Simulation summary

## anatase TiO2:H (I41/amd) with H_O on 3.12% of O sites, 1.8×10²¹ cm⁻³, neutral dopants in a periodic supercell, undoped r2SCAN lattice parameters, without SOC
r2SCAN results
remark: not checked against measurements
Fermi energy above the conduction band edge for jellium doping of the pure host to the same electron density: 0.450 eV

## BP (F-43m) at a substitutional Si doping level of 6.7×10²⁰ cm⁻³ (B-site dopant fraction x = 1.56%), neutral dopants in a periodic supercell, undoped r2SCAN lattice parameters, without SOC
LAK on r2SCAN geometries results
remark: not checked against measurements
EF − EC: 0.184 eV

## AlP (F-43m) at a substitutional S doping level of 7.6×10²⁰ cm⁻³ (P-site dopant fraction x = 3.12%), neutral dopants in a periodic supercell, undoped r2SCAN lattice parameters, without SOC
r2SCAN results
remark: not checked against measurements
Fermi energy above the conduction band edge for jellium doping of the pure host to the same electron density: 0.353 eV

## Si-doped InN (P63mc, 6.25% of In sites substituted, 2.0×10²¹ cm⁻³), neutral dopants in a periodic supercell, undoped r2SCAN lattice parameters, without SOC
r2SCAN results
remark: not checked against measurements
Fermi energy above the conduction band edge for jellium doping of the pure host to the same electron density: 2.067 eV

## InSb (F-43m) with Se on 1.56% of the Sb sites (2.3×10²⁰ cm⁻³), periodic array of neutral dopants, at the undoped r2SCAN+rVV10 lattice, no spin-orbit coupling
r2SCAN results
remark: not checked against measurements; the band is ill-defined at some k-points; the Fermi level is uncertain; the sampled k-points may miss some valleys
EF − EC: 0.895 eV

## β-Ga2O3 (C2/m) with Ti on 1.67% of the Ga sites (6.3×10²⁰ cm⁻³), periodic array of neutral dopants, site beside 6 O, at the undoped r2SCAN lattice, no spin-orbit coupling
LAK on r2SCAN geometries results
remark: not checked against measurements; dopant states pin the Fermi level, so the carrier count is an estimate
rigid-band Fermi level above the CBM of the pristine host at the same electron density: 0.164 eV
density of states at the Fermi energy for a rigid-band model of the pristine host with equal electron density: 4.2e+20 per eV per cm³

## substitutionally Mo-doped MgZnO2 (Pmc21), Mo_Zn on 3.12% of the Zn sites, 6.6×10²⁰ cm⁻³, ordered alloy, periodic array of neutral dopants, at the undoped r2SCAN lattice, site symmetry 1, no spin-orbit coupling
r2SCAN results
remark: not checked against measurements; another form is close in energy, and other methods may prefer it
rigid-band Fermi level above the CBM of the pristine host at the same electron density: 0.752 eV
density of states at the Fermi energy for a rigid-band model of the pristine host with equal electron density: 1.6e+21 per eV per cm³

## AlAs (F-43m) with Te on 3.12% of the As sites (6.8×10²⁰ cm⁻³), periodic array of neutral dopants, at the undoped r2SCAN lattice, no spin-orbit coupling
LAK on r2SCAN geometries results
remark: not checked against measurements
Fermi energy above the conduction band edge for jellium doping of the pure host to the same electron density: 0.300 eV

## Te-doped GaAlAs2 (P-4m2, 1.56% of As sites substituted, 3.4×10²⁰ cm⁻³), chemically ordered alloy, periodic neutral impurities, r2SCAN lattice of the undoped host, spin-orbit coupling neglected
TASK on r2SCAN geometries results
remark: not checked against measurements; the sampled k-points may miss some valleys
Fermi energy above the conduction band edge for jellium doping of the pure host to the same electron density: 0.367 eV

## BN in the cubic F-43m structure with 6.25% of the B atoms replaced by Si (5.3×10²¹ cm⁻³), neutral dopants in a periodic supercell, undoped r2SCAN lattice parameters, without SOC
TASK on r2SCAN geometries results
remark: not checked against measurements; the Fermi level is uncertain
EF − EC: 1.254 eV

## Sn-doped BP (F-43m, 6.25% of B sites substituted, 2.7×10²¹ cm⁻³), neutral dopants in a periodic supercell, undoped r2SCAN lattice parameters, without SOC
LAK on r2SCAN geometries results
remark: not checked against measurements
Fermi energy above the conduction band edge for jellium doping of the pure host to the same electron density: 0.462 eV

## InGaZnO4 (R3m) with Ge on 4% of the In sites (4.9×10²⁰ cm⁻³), crystal with Ga and Zn in separate layers, periodic array of neutral dopants, at the undoped r2SCAN lattice, no spin-orbit coupling
LAK on r2SCAN geometries results
remark: not checked against measurements
rigid-band Fermi level above the CBM of the pristine host at the same electron density: 0.762 eV
density of states at the Fermi energy for a rigid-band model of the pristine host with equal electron density: 1.2e+21 per eV per cm³

## Hf-doped ZnO (P63mc, 6.25% of Zn sites substituted, 2.6×10²¹ cm⁻³), periodic impurity array (q = 0), undoped r2SCAN latt. params., site sym. 3m, w/o SOC
TASK on r2SCAN geometries results
remark: not checked against measurements; another form is close in energy, and other methods may prefer it
rigid-band Fermi level above the CBM of the pristine host at the same electron density: 2.375 eV
density of states at the Fermi energy for a rigid-band model of the pristine host with equal electron density: 4.8e+21 per eV per cm³

## CdTe (F-43m) with In on 1.56% of the Cd sites (2.3×10²⁰ cm⁻³), periodic array of neutral dopants, at the undoped r2SCAN+rVV10 lattice, no spin-orbit coupling
r2SCAN results
remark: not checked against measurements
rigid-band Fermi level above the CBM of the pristine host at the same electron density: 0.777 eV
density of states at the Fermi energy for a rigid-band model of the pristine host with equal electron density: 7.1e+20 per eV per cm³

## α-Ga2O3 (R-3c) with Si on 6.25% of the Ga sites (2.6×10²¹ cm⁻³), periodic array of neutral dopants, at the undoped r2SCAN lattice, no spin-orbit coupling
LAK on r2SCAN geometries results
remark: not checked against measurements
Fermi energy above the conduction band edge for jellium doping of the pure host to the same electron density: 1.792 eV

## anatase TiO2 (I41/amd) with F on 1.56% of the O sites (9.1×10²⁰ cm⁻³), periodic array of neutral dopants, at the undoped r2SCAN lattice, no spin-orbit coupling
r2SCAN results
remark: not checked against measurements
EF − EC: 0.310 eV

## InGaZnO4 (space group R3m) with 4% Hf substitution on the Zn sublattice (4.9×10²⁰ cm⁻³), gallium and zinc occupying different crystal layers, neutral dopant superlattice, r2SCAN cell parameters of the undoped host, SOC excluded
TASK on r2SCAN geometries results
remark: not checked against measurements
rigid-band Fermi level above the CBM of the pristine host at the same electron density: 1.051 eV
density of states at the Fermi energy for a rigid-band model of the pristine host with equal electron density: 1.7e+21 per eV per cm³

## W-doped rutile GeO2 (P42/mnm) with 6.25% of the Ge sites substituted (2.2×10²¹ cm⁻³), neutral-dopant supercell, cell held at the pristine r2SCAN lattice, point symmetry mmm at the site, spin-orbit coupling omitted
r2SCAN results
remark: not checked against measurements; another form is close in energy, and other methods may prefer it; dopant states pin the Fermi level, so the carrier count is an estimate
rigid-band Fermi level above the CBM of the pristine host at the same electron density: 0.168 eV
density of states at the Fermi energy for a rigid-band model of the pristine host with equal electron density: 4.2e+20 per eV per cm³

## heavily As-doped diamond (Fd-3m, doping concentration 2.8 × 10²¹ cm⁻³, 1.56% of C lattice sites), neutral dopants in a periodic supercell, undoped r2SCAN lattice parameters, without SOC
LAK on r2SCAN geometries results
remark: not checked against measurements
rigid-band Fermi level above the CBM of the pristine host at the same electron density: 0.411 eV
density of states at the Fermi energy for a rigid-band model of the pristine host with equal electron density: 1.1e+22 per eV per cm³

## BAs (F-43m) at a substitutional Si doping level of 5.7×10²⁰ cm⁻³ (B-site dopant fraction x = 1.56%), neutral dopants in a periodic supercell, undoped r2SCAN lattice parameters, without SOC
LAK on r2SCAN geometries results
remark: not checked against measurements
Fermi energy above the conduction band edge for jellium doping of the pure host to the same electron density: 0.192 eV

## Tl-doped ZnO (P63mc, 6.25% of Zn sites substituted, 2.6×10²¹ cm⁻³), neutral dopants in a periodic supercell, undoped r2SCAN lattice parameters, without SOC
LAK on r2SCAN geometries results
remark: not checked against measurements
Fermi energy above the conduction band edge for jellium doping of the pure host to the same electron density: 1.746 eV

## MgZnO2 (Pmc21) with 6.25% of the Zn sites occupied by Ce (1.3×10²¹ cm⁻³), chemically ordered alloy, periodic neutral impurities, r2SCAN lattice of the undoped host, spin-orbit coupling neglected
r2SCAN results
remark: not checked against measurements; dopant states pin the Fermi level, so the carrier count is an estimate
rigid-band Fermi level above the CBM of the pristine host at the same electron density: 1.005 eV
density of states at the Fermi energy for a rigid-band model of the pristine host with equal electron density: 2.1e+21 per eV per cm³

## Se-doped AlP (F-43m, 6.25% of P sites substituted, 1.5×10²¹ cm⁻³), neutral dopants in a periodic supercell, undoped r2SCAN lattice parameters, without SOC
r2SCAN results
remark: not checked against measurements
Fermi energy above the conduction band edge for jellium doping of the pure host to the same electron density: 0.521 eV

## anatase TiO2:F (I41/amd) with F_O on 3.12% of O sites, 1.8×10²¹ cm⁻³, neutral dopants in a periodic supercell, undoped r2SCAN lattice parameters, without SOC
r2SCAN results
remark: not checked against measurements
Fermi energy above the conduction band edge for jellium doping of the pure host to the same electron density: 0.450 eV